Calculated properties

With r2SCAN's bands fitted to HSE06's (with spin-orbit coupling), we obtain for YSb3Te6 (P21/m) a band-gap energy of the bands employed, from HSE06 with spin-orbit coupling (SOC) of 0.53 eV.
With Boltzmann equation in r2SCAN, we obtain for SrMgCl4 (I41/a, no. 88) a wave-like tunneling fraction of the lattice thermal conductivity at 300 K from the Boltzmann transport equation with r2SCAN of 22.00 %, a ratio of κ_L in the most conductive direction to that in the least conductive at 300 K (Boltzmann transport, r²SCAN) of 1.11, a smallest eigenvalue of the κ_L tensor at 300 K (r2SCAN-BTE) of 1.13 W m-1 K-1, a mean fractional phonon linewidth at T = 300 K from r²SCAN Boltzmann transport calculations of 4.20 % and a Tr(κ_L)/3 (r2SCAN, T = 300 K) of 1.2 W m-1 K-1.
With r2SCAN+rVV10, we obtain for MgCd2S3 (Imm2, no. 44) a largest eigenvalue of κ_lat (r2SCAN, phonon BTE, T = 300 K) of 10.11 W m-1 K-1.
Calculations on Pt3Cd2 (P4/m, no. 83) with r2SCAN meta-GGA yield a r2SCAN resistivity of a square wire of width 8 nm at 300 K of 29.2 μΩ·cm.